Computed values

HSE06 gives pyrochlore lanthanum dititanate a theoretical min. direct gap of 4.43 eV. In experiments on La2Ti2O7 (monoclinic perovskite, P21), the band gap is 3.8 eV. HSE06 gives Cd2SnGeN4 in Pmn21 a theoretical min. direct gap of 0.96 eV and a theoretical fundamental gap including spin–orbit effects of 0.96 eV. HSE06 gives BaTe3O9 in P21/m a theoretical min. direct gap of 3.51 eV, a theoretical fundamental gap including spin–orbit effects of 3.36 eV, a crystal density of 5.26 g/cc and an energy above the lowest-energy combination of other phases of 22 meV per atom. HSE06 predicts that Na2AuTaO4 in C2/c has a theoretical min. direct gap of 3.18 eV, a theoretical fundamental gap including spin–orbit effects of 2.90 eV, a crystal density of 7.57 g/cc and an energy above the lowest-energy combination of other phases of 52 meV per atom. HSE06 predicts that AcVO4 in I41/amd has a theoretical min. direct gap of 4.74 eV and a theoretical fundamental gap including spin–orbit effects of 4.65 eV. HSE06 gives CaMgBiI in P-3m1 a theoretical min. direct gap of 2.14 eV and a theoretical fundamental gap including spin–orbit effects of 1.29 eV. HSE06 gives CaCu2O4 in Ccce a theoretical min. direct gap of 2.71 eV. HSE06 gives K2TiAs2 in Ibam a theoretical min. direct gap of 0.93 eV and a theoretical fundamental gap including spin–orbit effects of 0.93 eV.